First-principles data

According to LDA on r2SCAN+rVV10 geometries, an unsupported (011) nanosheet comprising 8 cationic layers of orthorhombic Pca21-ZrO₂ (c-axis polarization, 3 HF added to each side of the slab, in-plane cell area 38 Å²) (remark: not checked against measurements; includes the effect of the field from its faces' net charge) has a surface excess energy per unit area relative to the parent crystal and gaseous HF at 0 K, averaged over both sides of -0.935 J/m2 and an excess energy over the bulk monoclinic (P21/c) polymorph and free HF molecules at 0 K of -235.8 meV per cation. According to LDA on r2SCAN+rVV10 geometries, an unsupported (111) nanosheet comprising 8 cationic layers of orthorhombic Pca21-Hf₀.₅Zr₀.₅O₂ (polar c axis, layer-by-layer Hf/Zr ordering, 4 adsorbed H₂O per face per 45 Å² surface unit cell) (remark: not checked against measurements; includes the effect of the field from its faces' net charge) has a surface excess energy per unit area relative to the parent crystal and gaseous H₂O at 0 K, averaged over both sides of -0.507 J/m2 and an excess energy over the bulk monoclinic (P21/c) polymorph and free H₂O molecules at 0 K of -46.5 meV per cation. According to r2SCAN+rVV10, an unsupported (001) nanosheet comprising 6 cationic layers of orthorhombic Pca21-HfO₂ (polar axis c, with 1 × (O²⁻ added on the positive face and O²⁻ taken off on the negative face) per 26 Å² cell, faces named by its polarization as cut) (remark: not checked against measurements; the film left that phase as it relaxed, and what it became depends on the search) has a surface excess energy per unit area relative to the parent crystal, averaged over both sides of 1.891 J/m2, an E − E(bulk monoclinic P21/c) of 560.1 meV per cation and a vacuum level step across the film (positive-polarization side minus negative-polarization side) of 0.00 eV.